Computed values

palladium silicide (Pd₂Si₃) (P6₃/mmc, hexagonal) by HSEsol -> electronic density of states near the Fermi level (within about 0.2 eV) 0.218 states/eV per atom
Fe₇Al₂ intermetallic (P-3m1, trigonal) by PBEsol -> electronic density of states near the Fermi level (within about 0.2 eV) 0.886 states/eV per atom, DOS spin polarization near E_F -16.94 %, maximum spin magnetic moment on a single atom 2.314 Bohr magnetons
sodium silver aluminum fluoride (NaAgAlF₆) (C2, monoclinic) by optB88-vdW -> electronic density of states near the Fermi level (within about 0.2 eV) 0.817 states/eV per atom
Pt₃Mg intermetallic (Cmmm, orthorhombic) by HSEsol+SOC -> electronic density of states near the Fermi level (within about 0.2 eV) 0.520 states/eV per atom, avg. Fermi velocity v_F 5.940 10⁵ m/s
strontium aluminum fluoride (SrAlF₆) (Fm-3m, cubic), constrained to the CaAlF₆ lattice by WC -> electronic density of states near the Fermi level (within about 0.2 eV) 1.479 states/eV per atom
HfMoS₃Te (P3m1, trigonal), at 0.5 gigapascals by MS-PBEl -> electronic density of states near the Fermi level (within about 0.2 eV) 0.592 states/eV per atom
PtGe2 (Pnnm) by HSE12 -> electronic density of states near the Fermi level (within about 0.2 eV) 0.242 states/eV per atom
niobium zirconium carbide (NbZrC) (P3m1, trigonal) by MS2 -> electronic density of states near the Fermi level (within about 0.2 eV) 1.004 states/eV per atom, avg. Fermi velocity v_F 2.753 10⁵ m/s